Computed values

Q: What does G0W0@ωB97X-D3(BJ)//ωB97X-D3(BJ) give for gaseous Sn(dmae)2 (name: bis(2-dimethylaminoethoxo)tin) (remark: not checked against measurements)?
A: The EB of occupied level 20 (numbered from the HOMO, degenerate levels grouped) is 28.5 eV, the EB of occupied level 21 (numbered from the HOMO, degenerate levels grouped) is 29.1 eV and the EB of occupied level 22 (numbered from the HOMO, degenerate levels grouped) is 29.4 eV.

Q: What does G0W0@ωB97X-D3(BJ)//ωB97X-D3(BJ) give for gaseous In(NEtMe)3 (name: tris(ethylmethylamido)indium) (remark: not checked against measurements)?
A: The EB of occupied level 20 (numbered from the HOMO, degenerate levels grouped) is 21.1 eV, the EB of occupied level 21 (numbered from the HOMO, degenerate levels grouped) is 23.4 eV, the EB of occupied level 22 (numbered from the HOMO, degenerate levels grouped) is 23.8 eV, the EB of occupied level 23 (numbered from the HOMO, degenerate levels grouped) is 24.0 eV, the EB of occupied level 24 (numbered from the HOMO, degenerate levels grouped) is 24.0 eV and the EB of occupied level 25 (numbered from the HOMO, degenerate levels grouped) is 27.0 eV.

Task: estimate the G0W0@ωB97X-D3(BJ)//ωB97X-D3(BJ) result for gaseous SnCl3(OAc) (name: (acetato)trichlorotin) (remark: not checked against measurements).
Answer: EB of occupied level 20 (numbered from the HOMO, degenerate levels grouped) 34.8 eV

Q: What does G0W0@ωB97X-D3(BJ)//ωB97X-D3(BJ) give for gaseous ZnF(acac) (name: (acetylacetonato)fluorozinc) (remark: not checked against measurements)?
A: The EB of occupied level 20 (numbered from the HOMO, degenerate levels grouped) is 18.9 eV, the EB of occupied level 21 (numbered from the HOMO, degenerate levels grouped) is 20.0 eV, the EB of occupied level 22 (numbered from the HOMO, degenerate levels grouped) is 23.2 eV, the EB of occupied level 23 (numbered from the HOMO, degenerate levels grouped) is 24.5 eV, the EB of occupied level 24 (numbered from the HOMO, degenerate levels grouped) is 25.3 eV and the EB of occupied level 25 (numbered from the HOMO, degenerate levels grouped) is 32.3 eV.

Q: What does G0W0@ωB97X-D3(BJ)//ωB97X-D3(BJ) give for gaseous BiPh3 (name: triphenylbismuth) (remark: not checked against measurements)?
A: The EB of occupied level 20 (numbered from the HOMO, degenerate levels grouped) is 23.4 eV and the EB of occupied level 21 (numbered from the HOMO, degenerate levels grouped) is 26.1 eV.

Task: estimate the G0W0@ωB97X-D3(BJ)//ωB97X-D3(BJ) result for gaseous SnMe3(dmae) (name: (2-dimethylaminoethoxo)trimethyltin) (remark: not checked against measurements).
Answer: EB of occupied level 20 (numbered from the HOMO, degenerate levels grouped) 22.2 eV, EB of occupied level 21 (numbered from the HOMO, degenerate levels grouped) 23.1 eV, EB of occupied level 22 (numbered from the HOMO, degenerate levels grouped) 23.6 eV, EB of occupied level 23 (numbered from the HOMO, degenerate levels grouped) 28.6 eV and EB of occupied level 24 (numbered from the HOMO, degenerate levels grouped) 29.6 eV

Task: estimate the G0W0@ωB97X-D3(BJ)//ωB97X-D3(BJ) result for gaseous InMe2(acac) (name: (acetylacetonato)dimethylindium) (remark: not checked against measurements).
Answer: EB of occupied level 20 (numbered from the HOMO, degenerate levels grouped) 22.6 eV, EB of occupied level 21 (numbered from the HOMO, degenerate levels grouped) 23.5 eV, EB of occupied level 22 (numbered from the HOMO, degenerate levels grouped) 23.7 eV, EB of occupied level 23 (numbered from the HOMO, degenerate levels grouped) 24.2 eV, EB of occupied level 24 (numbered from the HOMO, degenerate levels grouped) 24.7 eV and EB of occupied level 25 (numbered from the HOMO, degenerate levels grouped) 31.4 eV